Simulation summary

When monoclinic ZrSi2N4 in P21/m, #11 is calculated with GGA-PBEsol, the density is 3.899 g/cm^3, the mean distance to the closest neighbouring atom is 1.783 Å, the a-axis length is 7.913 Å, the b-axis lattice constant is 3.052 Å, the unit-cell edge length c is 7.929 Å and the β angle of the conventional unit cell is 115.2 degrees.

When GeV2C2Sn in P3m1 is calculated with DFT-LDA, the density is 6.004 g/cm^3, the mean distance to the closest neighbouring atom is 2.042 Å, the a-axis length is 3.269 Å, the unit-cell edge length c is 9.481 Å and the mean radius of the first coordination shell around the vanadium site is 1.920 Å.

We ran r²SCAN on trigonal In3Al3N2Sb4 in P3m1, #156 and found that its density is 5.172 g/cm^3, its mean distance to the closest neighbouring atom is 2.353 Å, its a-axis length is 4.130 Å, its unit-cell edge length c is 20.44 Å and its average N-site bond length (4 nearest neighbors) is 2.294 Å.

When hexagonal AlN in P-6m2, #187 is calculated with GGA-PBEsol, the density is 3.856 g/cm^3, the mean distance to the closest neighbouring atom is 2.072 Å, the a-axis length is 2.817 Å, the unit-cell edge length c is 2.568 Å and the minimum Al–neighbor distance d_min is 2.072 Å. Measurements on AlN (P63mc) find a density of 3.255 g/cm³ (ceramic, 98-99.8% purity).

When TiTaMoCo9 in P4mm is calculated with GGA-PBEsol, the density is 10.59 g/cm^3, the mean distance to the closest neighbouring atom is 2.483 Å, the a-axis length is 3.551 Å, the unit-cell edge length c is 10.64 Å and the average Mo-site bond length (12 nearest neighbors) is 2.492 Å.

We ran rev-vdW-DF2 on monoclinic In3AlB2N6 in Cm, #8 and found that its density is 5.413 g/cm^3, its mean distance to the closest neighbouring atom is 1.753 Å, its a-axis length is 12.38 Å, its b-axis lattice constant is 2.969 Å, its unit-cell edge length c is 8.955 Å and its β angle of the conventional unit cell is 117.2 degrees.

When orthorhombic Ti2CN in Pmm2, #25 is calculated with GGA-PBEsol, the density is 5.252 g/cm^3, the mean distance to the closest neighbouring atom is 2.116 Å, the a-axis length is 3.008 Å, the b-axis lattice constant is 4.253 Å and the unit-cell edge length c is 9.029 Å.

We ran GGA-PBEsol on WC-type TaC in P-6m2 and found that its density is 14.13 g/cm^3, its mean distance to the closest neighbouring atom is 2.257 Å, its a-axis length is 3.026 Å, its unit-cell edge length c is 2.859 Å and its minimum Ta–neighbor distance d_min is 2.257 Å. Experimentally, TaC (rock salt, Fm-3m) has a density of 14800 kg/m³, or 14.8 g/cm³.